CsLaCdS3 (Cmcm) was studied in WC, where its onset of strong absorption (10 per μm) equals 3.211 eV, its reflectance at 589 nm equals 19.05 %, its refractive index at 589 nm equals 2.549, its extinction coefficient at 589 nm equals 0.000, its refractive index at 193 nm equals 1.899 and its extinction coefficient at 193 nm equals 1.630.

Within sX-LDA, InBiV2O8 (P2/c) (2 + 2 superlattice) is found to have an onset of strong absorption (10 per μm) of 3.530 eV, a reflectance at 589 nm of 18.29 %, a refractive index at 589 nm of 2.494, an extinction coefficient at 589 nm of 0.000, a refractive index at 193 nm of 2.575 and an extinction coefficient at 193 nm of 1.149.

Within r2SCAN+D3(BJ), SnGeSe4 (I-4) (1 + 1 superlattice) is found to have an onset of strong absorption (10 per μm) of 2.326 eV, a reflectance at 589 nm of 28.45 %, a refractive index at 589 nm of 3.282, an extinction coefficient at 589 nm of 0.115, a refractive index at 193 nm of 1.855 and an extinction coefficient at 193 nm of 1.845.

MgSnO3 (magnesium metastannate) (Cmcm) was studied in evGW0@r2SCAN, where its onset of strong absorption (10 per μm) equals 5.509 eV, its reflectance at 589 nm equals 8.905 %, its refractive index at 589 nm equals 1.851, its extinction coefficient at 589 nm equals 0.000, its refractive index at 193 nm equals 2.097 and its extinction coefficient at 193 nm equals 0.277.

Within sX-LDA, KNaTe (P4/nmm) is found to have an onset of strong absorption (10 per μm) of 3.375 eV, a reflectance at 589 nm of 16.31 %, a refractive index at 589 nm of 2.355, an extinction coefficient at 589 nm of 0.002, a refractive index at 193 nm of 1.192 and an extinction coefficient at 193 nm of 1.613.

delafossite copper(I) aluminate (R-3m) was studied in r2SCAN meta-GGA, where its onset of strong absorption (10 per μm) equals 2.916 eV, its reflectance at 589 nm equals 18.19 %, its refractive index at 589 nm equals 2.487, its extinction coefficient at 589 nm equals 0.000, its refractive index at 193 nm equals 1.558 and its extinction coefficient at 193 nm equals 0.700.

Ga2Se2S (I4_1md) was studied in B3LYP, where its onset of strong absorption (10 per μm) equals 4.014 eV, its reflectance at 589 nm equals 16.73 %, its refractive index at 589 nm equals 2.384, its extinction coefficient at 589 nm equals 0.000, its refractive index at 193 nm equals 2.713 and its extinction coefficient at 193 nm equals 1.625.

Within HSE06 hybrid DFT, Ge2STe (Pm) is found to have an onset of strong absorption (10 per μm) of 1.093 eV, a reflectance at 589 nm of 40.56 %, an extinction coefficient at 589 nm of 1.163, a refractive index at 193 nm of 1.265 and an extinction coefficient at 193 nm of 2.397.